Calculated properties

r2SCAN predicts that a Ga atom (bonded to 4 O; 3.03 Å from the defect) at an O vacancy (charge +2; the missing O was bonded to 2 In and 2 Zn; nearest metals Zn at 1.7 Å, In at 2.6 Å, Ga at 3.0 Å, Zn at 3.1 Å and Zn at 3.2 Å) in amorphous In-Ga-Zn oxide (In:Ga:Zn = 1:1:2) (remark: such values missed their lab check; a learned potential made the glass; includes a lasting rearrangement of the glass) has a NQCC C_Q for Ga-71 of 12.6 MHz and an EFG tensor asymmetry of 0.66.
CCSD(T) with measured sublimation enthalpies predicts that the reaction MoF5(g) + 5/2 CH3CH2OH(g) → Mo(s) + 5/2 CH3CHO(g) + 5 HF(g) has a ΔH(298 K) of reaction of 0.75 eV.
r2SCAN predicts that fluorine at the Σ5 (210)[001] symmetric tilt grain boundary in fcc copper (Cu-site substitution at the site of greatest compression, GB area per solute 0.86 nm²) (remark: this method missed its lab check) has an E_seg vs. substitutional solute in bulk Cu (E_seg < 0: segregation favored) of -0.29 eV.
r2SCAN predicts that a nearest-neighbor C(i)–H(i) pair in diamond (C) (charge -1, Cs symmetry, local vibrational mode: the 2nd highest of 7 found about its light atoms) has a ν_harm of 1886 1/cm, a harmonic wavenumber with deuterium substituted for the hydrogen atom of the defect of 1878 1/cm, a harmonic frequency with ¹³C substituted for ¹²C at the defect C atom of 1863 1/cm and a harmonic wavenumber for ¹²C → ¹³C substitution at a site 1.31 Å from the C atom of the defect of 1850 1/cm.
ωB97X-D3(BJ) gives gaseous Rh(acac)(CO) (name: (acetylacetonato)(carbonyl)rhodium) a center-to-ligand d_min(Rh–O) of 1.984 Å, a maximum Rh–O distance (central atom to ligand) of 1.995 Å, a Rh–C interatomic distance (central atom to ligand) of 1.851 Å, a smallest C–Rh–O bond angle of 89 degrees, a widest C–Rh–O angle of 177 degrees and an O–Rh–O valence angle of 94 degrees.
r²SCAN+rVV10 gives Ca and Si co-doped wurtzite AlN (8.33% and 8.33% of cation sites, respectively) (zero stress, single Al40Ca4Si4N48 SQS, homogeneous polarization switching via the nonpolar h-BN-like phase) (remark: not checked against measurements) a polarisation switching barrier of 249.0 meV per formula unit, a relative energy of the reversed state (initial state = 0, dopants not redistributed) of 1.9 meV per formula unit and a Psp (half the switching charge along c) of 132.8 μC cm⁻².
LAK on r²SCAN geometries predicts that an O atom (bonded to 3 Ga at 1.82 to 1.89 Å) in a-In-Ga-O (cation ratio In:Ga = 1:5) (melt-quench model no. 2, without defects) (remark: such values missed their lab check; a learned potential made the glass) has a ¹⁷O NMR quadrupolar coupling parameter C_Q of 5.34 MHz.
PBEsol gives Ru_1 on Ag(111) (adsorption only, no surface reaction) (remark: the same calculation in r2SCAN+rVV10 missed its lab check) an adsorption energy relative to the isolated gas-phase atom (positive = exothermic) of 3.05 eV.
HSE06-D3//r²SCAN+rVV10 predicts that dicobalt hexacarbonyl tert-butylacetylene adsorbed on bare bixbyite In2O3(111) (associative (non-dissociative) adsorption at 0.56 nm⁻²) (remark: not checked against measurements; at best metastable, as a reacted form is lower in r2SCAN+rVV10; a bond of the surface opens) has a ΔE_ads (negative means binding) of -1.92 eV.
r2SCAN gives InP in F-43m, no. 216 (under uniaxial compression along [100], all other stress components relaxed) a (V − V0)/V0 at 0.8% strain in compression of -0.2 %, a (V − V0)/V0 at 2% strain in compression of -0.6 %, a (V − V0)/V0 at 4% strain in compression of -1.1 %, a (V − V0)/V0 at 6% strain in compression of -1.7 %, a (V − V0)/V0 at 8% strain in compression of -2.3 % and a (V − V0)/V0 at 10% strain in compression of -2.9 %.
r2SCAN predicts that the C11b MoSi2(110)/F/C11b MoSi2(110) junction with 7.1 F atoms/nm² (stack order bottom → top, close-packed rows ∥) (remark: an idealized interface; a lower structure may exist) has an areal Bader charge density of the F of -5.7 e/nm².
HSE06 on r²SCAN+rVV10 geometries predicts that Al in place of Zr paired with a vacancy of O at the 180° domain wall on (010) in polar orthorhombic (Pca21) ZrO2 (with the tetragonal pattern kept and the polar layers in register, charge +1, defect at (0, 0, 0) and (-0.25, -0.25, 0.25) of the non-polar parent's cell, 3-fold O site, one defect per 54 Å² of wall) (remark: not checked against measurements; uncorrected for its images' field, which can attract the wall) has an absolute difference in defect energy between the two domains of 0.102 eV.
PBEsol predicts that the Nb(Co) defect in hcp Co (remark: the same calculation in RPBE missed its lab check) has an Ω_rel of 5.4 Å^3, a strain derivative of the formation energy under tensile biaxial strain in the (001) plane of -123 meV/% and a strain derivative of the defect formation energy under uniaxial tension along [100] of -36 meV/%.
BEEF-vdW on rescaled rev-vdW-DF2 geometries predicts that Sn in place of one Co atom 2.1 Å below the Al/Co-terminated CoAl(110) surface (remark: the same calculation in rev-vdW-DF2 missed its lab check on pure metals; metastable, as a structure with a displaced host atom lies over 1 eV lower) has a substitution energy (Sn taken from solid α-Sn, Co returned to ferromagnetic solid Co) of 2.86 eV and a segregation energy relative to the equivalent site 4.1 Å below the surface (negative if this site is favored) of -1.18 eV.
PBEsol gives the band of the scissor of SiH2 bonded to Ge and Si (one mode per cell) at the reacting site after the step Si2H6(g) → Si2H5* + H* (at the two atoms of one dimer (bare Si and bare Ge)) on Si(001)-2×1 with adsorbed H on all spectator sites (2.4 nm² per periodic cell) (remark: not checked against measurements; the product may have lower forms) an out-of-plane IR intensity per cell of 7.9 km/mol.
a collision-limit estimate on r²SCAN-D4//PBE0-D3(BJ) predicts that the gas-phase reaction MgCl(NH2) → MgCl + NH2 (remark: not checked against measurements) has a common logarithm of an upper bound on the high-pressure-limit rate constant in s⁻¹ at 200 °C of -18.5, a common logarithm of an upper bound on the high-pressure-limit rate constant in s⁻¹ at 300 °C of -12.3 and a common logarithm of an upper bound on the high-pressure-limit rate constant in s⁻¹ at 400 °C of -8.0.